Within SG4, AlGaPSb (Pmc21, orthorhombic) is found to have a Hill shear modulus of 35.24 GPa, a Young's modulus E in the Hill approximation of 90.01 GPa, a Poisson's ratio (Voigt–Reuss–Hill average) of 0.277, an empirical Vickers hardness estimate of 5.321 GPa and a vL (polycrystal) of 5.155 km s⁻¹.

Experiment gives unstrained Mo5Ge3 (I4/mcm) a band gap of 0 eV (metallic, no gap). Mo5Ge3 (I4/mcm, tetragonal) (sheared by +1.5% between the [100] and [001] axes) was studied in HSE06, where its theoretical energy band gap equals 0.00 eV.

Cu2Pd3Mg (P-3m1, trigonal) was studied in r2SCAN-L, where its enthalpy of formation equals -0.36 eV per atom.

Within SOGGA, Li4SiGeS6 (Cm, monoclinic) (+3% (001) biaxial strain, out-of-plane dimension fixed) is found to have a strain energy of 8.505 meV per atom and an average in-plane stress (tensile positive) of 2.353 GPa.

Within PBEsol, Ru3Co2Sc6 (Immm, orthorhombic) is found to have an enthalpy of formation of -0.39 eV per atom.

L10 MnPt (+1% (100) biaxial strain) was studied in r2SCAN, where its total magnetic moment per atom equals 0.00 μB per atom.

Ni2TiZrSi2 (P-4m2, tetragonal) was studied in PBEsol+DMFT, where its maximum dynamically screened moment of a d shell in the paramagnetic state equals 0.033 Bohr magnetons and its maximum short-time (τ = 0) d-shell moment equals 1.600 Bohr magnetons.

LiMgFeO3 (Imm2) (-1.5% uniaxial strain along [001]) was studied in r2SCAN, where its total magnetic moment per atom equals 0.00 μB per atom.

ordered Si0.5Sn0.5 (P3m1, trigonal) was studied in MACE-MPA-0 (machine-learned potential), where its enthalpy of formation equals 0.14 eV per atom.

CuAgZnBr4 (P1) was studied in GW (G0W0@r2SCAN), where its theoretical energy band gap equals 2.68 eV.

Within LDA, V2WTaC4 (C2/m, monoclinic) is found to have a theoretical energy band gap of 0.00 eV.

SnZnCu2S3Se (Cc, monoclinic) was studied in HSE06, where its mean density of states in a window of roughly ±0.4 eV centred on EF equals 0.128 states/eV per atom.